Computed values

ordered W0.5Mo0.5S1.75Se0.25 (space group Pm), S_Mo^{0} (next to 6 S), calculated in a cell of 24 atoms by GFN1-xTB (tight binding) -> computed maximum gap around the Fermi energy 0.643 eV, computed energy gap between occupied and unoccupied states 0.239 eV
HgSnCO (space group R3m), (11-20) surface, 10.9 Å film by PBE -> electron affinity χ 4.92 eV